DFT results

1. TiSi contact to Si(111), with F segregation: r2SCAN interfacial energy per unit area (γ_int) 0.45 J/m²
2. KTaO3–LaScO3 heterointerface grown on LaScO3(001): a dielectric-dependent hybrid + SOC (remark: this method failed a lab check: barrier for electrons) CBM of LaScO3 relative to KTaO3 2.461 eV
3. cubic TaN(100) deposited on BaMg2As2(10-11): r2SCAN+rVV10 shortest interatomic distance across the interface 2.16 Å, interfacial dipole 0.46 eV
4. C54-TiSi2(010) contact on Si(001) with Al_Si at the interface, 1.35×10¹⁴/cm²: HSE06 (remark: an idealized interface; the same calculation in r2SCAN failed its lab check) Schottky barrier height change for electrons relative to the clean interface 0.07 eV
5. LiGa(100) deposited on Fe3O4(100): r2SCAN+rVV10 work of separation per unit area 1.72 J/m², shortest interatomic distance across the interface 1.76 Å, contact potential difference Φ(LiGa) − Φ(Fe3O4) -1.22 eV
6. NbIr3 contact to CdZnTe2(001): r2SCAN interfacial energy per unit area (γ_int) 1.02 J/m²
7. GaAs(110) on top of In6S7(100): r2SCAN+rVV10 with HSE06 band edges VBM of GaAs relative to In6S7 -0.26 eV, CBM of GaAs relative to In6S7 0.34 eV
8. I4/mmm Hf3Te2(001) on F-43m ZnTe(110): r2SCAN+rVV10 shortest interatomic distance across the interface 3.83 Å, interfacial dipole -0.08 eV
9. Si(100) with an a-ZrO2 overlayer: r2SCAN with hybrid band edges (remark: a learned potential made the glass; this method failed its lab check) hole tunneling barrier 3.29 eV, CBM of ZrO2 above the VBM of Si 2.24 eV; vs expt.: the interface of Si with ZrO2: valence band offset 3.1 eV (in size, XPS and AES)
10. Ir(111) on a Ta2C(01−12) substrate: r2SCAN+rVV10 equilibrium interfacial distance d0 1.83 Å
11. TaIr contact to Cd2SeTe(110): r2SCAN interfacial energy per unit area (γ_int) 1.21 J/m²
12. CuAu(101) on Ti-ended PbTiO3(100) (tetragonal perovskite structure): r2SCAN+rVV10 (remark: this method failed a lab check: a work of adhesion's change between two substrates) interface separation energy 1.00 J/m², interfacial work of adhesion (bounded above by 2γ of the metal) 1.00 J/m², angle of contact 107 deg